First-principles data

| Formula | Space group | System | Method | Remark | Result |
|---|---|---|---|---|---|
| gas-phase reaction GaH2(NCO) → GaH + HNCO | - | - | transition-state theory on r²SCAN-D4//PBE0-D3(BJ) | not checked against measurements | log10 of the high-pressure rate constant in s⁻¹ (200 °C) -11.5; log10 of the high-pressure rate constant in s⁻¹ (300 °C) -7.1; log10 of the high-pressure rate constant in s⁻¹ (400 °C) -4.0 |
| amorphous indium zinc oxide (In:Zn = 1:3 in atomic ratio) with interstitial hydrogen | - | site average, E$_F$ at the conduction-band edge, referenced to ½H$_2$ | HISS | a learned potential made the glass; not checked against measurements | formation energy (charge +1) -0.51 eV |
| bare W(110) | - | reaction HfCp(NMe2)3 → Hf(C5H5)(NMe2)2* + NMe2* (HfCp(NMe2)3 = (cyclopentadienyl)tris(dimethylamido)hafnium) at a full inhibitor layer of benzaldehyde (bound by benzaldehyde → C7H5O* + ½ H2; 2.0 per nm²), 1.48 nm² cell, gas at 10 Pa | transition-state theory on optB88-vdW//r²SCAN+rVV10 | not checked against measurements; from a constrained structure, not a true saddle; the inhibitors move aside, over an unknown barrier; with estimated vibrations | log10 of the rate constant of the reaction from the adsorbed state in s⁻¹ (250 °C) -21.4 |
| the reaction Ti(cyclo[CCHCHCHCH])* → Ti* + cyclo[CCHCHCHCH]* on Si-terminated C54-TiSi2(111) precovered with 2.2 Ti(Cp) per nm² | - | 1.82 nm² cell | RPBE//rev-vdW-DF2 | only an estimate, as no saddle converged; the clean surface's cell may differ in width | energy of the transition state less that on the clean surface, both relative to the gas 1.45 eV |
| amorphous MoO$_3$ with 4.1 × 10¹⁴ OH/cm² (model of Mo native oxide) | - | reaction butanal → C4H7O* + H* (as an enolate), supercell area of 1.46 nm² | r²SCAN+rVV10 | one patch of a glass that a learned potential made | Bader charge of the reacting Mo atom at the transition state 2.76 e; Bader charge of the reacting C atom at the transition state -0.13 e; Bader charge of the reacting H atom at the transition state 0.38 e |
| Hf in place of one Al atom in the top plane of the Al/Sc-terminated Al3Sc(111) surface | - | - | RPBE on rescaled rev-vdW-DF2 geometries | the same calculation in rev-vdW-DF2 missed its lab check on pure metals | substitution energy (Hf taken from solid Hf, Al returned to solid Al) 1.05 eV; segregation energy (from the like site 4.9 Å deep, negative if this site is favored) -0.07 eV |
| wurtzite aluminum nitride | P6$_3$mc | pair made of an oxygen substitutional on nitrogen and a nitrogen vacancy defect, most stable geometry for each charge state | DD-r²SCAN | not checked against measurements | relaxation volume (charge 0) -0.2 Å³; slope of the formation energy with tensile biaxial strain in the (001) plane (charge 0) 43 meV/%; slope of the formation energy with tensile strain under uniaxial stress along [100] (charge 0, minimum over orientations) -18 meV/%; slope of the formation energy with tensile strain under uniaxial stress along [100] (charge 0, maximum over orientations) 82 meV/% |
| SiH(NMe2)3 adsorbed on bare Ge(100), with buckled dimers (p(2×2)) | - | non-dissociative adsorption, θ = 0.78 nm⁻² | ωB97M-V//r²SCAN+rVV10 | the same calculation in r2SCAN+rVV10 missed its lab check | adsorption energy (negative if bound) -1.83 eV |
| one adsorbed Ir atom at a B-type step (triangular microfacet) of Ir(111) with an alternating Ir–Cu step edge | - | - | r²SCAN+rVV10 | this method missed its lab check on metal adatoms; the adatom is metastable, as it's lower once it enters or rearranges the surface; the program warned about an electronic state; the added element's arrangement is assumed | adsorption energy at the step's foot, from the free atom (negative if bound) -6.448 eV |
| bare TiN(100) | - | ordered monolayer of the carboxylic acid C7H6O2 (R-COOH → RCOO* + ½ H2, R = phenyl), 3.74 molecules per nm², 1 per cell | rev-vdW-DF2 | this kind of calculation missed its lab check; such changes were mostly too negative | change in work function on coating -0.19 eV |
| S substituting for Al at the Σ5 (210)[001] symmetric tilt grain boundary in CsCl-type RuAl | - | one solute atom per 1.19 nm² | PBEsol | not checked against measurements | Rice-Wang change in the work of separation per solute atom (negative if embrittling) (solute left where the cleavage finds it) -0.64 eV |
| clean c-TaN(100) with a distorted structure | - | surface Ta atom (bonded to 5 N, and to S of the adsorbate; 0.6 Å below the adsorbate-free surface's top heavy atom) beside intact adsorbed EtSH, adsorption density 0.65 nm⁻² | RPBE ΔSCF on r²SCAN+rVV10 geometries | its lab check passed, but had no case like this; the thin slab distorts; the surface is metastable, as it has a lower form; the slab is probably too thin, so it may be 0.4 eV off; its calibration, in a metal, may not carry over | core-level Ta 4f7/2 binding energy (from the Fermi level, calibrated to one measured line) 23.75 eV |
| diffusion of oxygen along the Σ5 (210)[001] symmetrical tilt grain boundary in body-centered cubic molybdenum | - | - | RPBE | the same calculation in r2SCAN missed its lab check | migration barrier of the interstitial O (along [001]) 0.73 eV; migration barrier of the interstitial O (along [1-20]) 1.59 eV |
| intermediate in the aqueous oxidation of the Si-Si bond of SiH2(OH)-SiH2F (a cluster model of silicon) by HO2⁻ | - | 3 further explicit waters, etchant at 1 mol/L, multistep oxidation; at this point: with the bond whole | ωB97M-V/SMD//B3LYP-D4 | - | Si-Si Wiberg bond order (bond to the leaving group) 0.90; intrinsic atomic orbital charge on the central Si 0.75 e; intrinsic atomic orbital charge on the leaving Si 0.89 e |
| ligand-exchange pathway from IrF$_6$ + Zn(C$_2$H$_5$)$_2$ to Ir(C$_2$H$_5$)F$_5$ + Zn(C$_2$H$_5$)F in the gas phase | - | - | ωB97X-D3(BJ) | - | Ir-F distance (reacting bond in the first reactant) 1.83 Å; Ir-F Mayer bond order (reacting bond in the first reactant) 0.96; Hirshfeld charge on the Ir in the first reactant 0.87 e; Zn-C distance (reacting bond in the second reactant) 1.96 Å; Zn-C Mayer bond order (reacting bond in the second reactant) 0.97; Hirshfeld charge on the Zn in the second reactant 0.48 e |
| pair of neutral Te and Ba atoms in vacuum | - | ΔE = E$_{pair}$ − ΣE_atom, lowest electronic state identified | scalar-relativistic PBE0 | not checked against measurements | interaction energy (0.35 Å apart) 10302.6 eV; interaction energy (0.4 Å apart) 7182.3 eV; interaction energy (0.45 Å apart) 5144.8 eV; interaction energy (0.5 Å apart) 3773.6 eV; interaction energy (0.6 Å apart) 2080.3 eV; interaction energy (0.7 Å apart) 1252.7 eV |